formula & case & theory & remark & result \\
\hline
α-cristobalite SiO2(101) with 4.9 Si-CH3 per nm² & recoil ejection of H from the surface, PKA: outermost H with 1 H–C bond to the surface, direction: outward normal, cell: 1.63 nm², temperature: 0 K & PBEsol on r²SCAN geometries & not checked against measurements & neutral H removal energy at frozen geometry 5.10 eV \\
initially clean asymmetric-dimer Si(100)-p(2×2) with Cl added to a coverage of 13.5 × 10¹⁴ atoms/cm² & recoil ejection of Cl from the surface, PKA: outermost Cl with 1 Cl–Si bond to the surface, direction: outward normal, cell: 1.18 nm², temperature: 0 K & HSE06 on r²SCAN geometries & the same calculation in r2SCAN missed its lab check on differences between elements' cohesive energies & neutral Cl removal energy at frozen geometry 4.34 eV \\
(100)-oriented Si0.5Ge0.5 (2×1 reconstruction, starting termination of one H per dimer atom, subsequent HF uptake of 0.8 nm⁻²) & recoil ejection of F from the surface, primary knock-on atom F, 0.76 Å deeper than the outermost atom, 1 F–Si bond to the slab, directed along the normal toward vacuum, 1.22 nm² cell, 0 K & r²SCAN+rVV10 on r²SCAN geometries & not checked against measurements & neutral F removal energy at frozen geometry 6.02 eV \\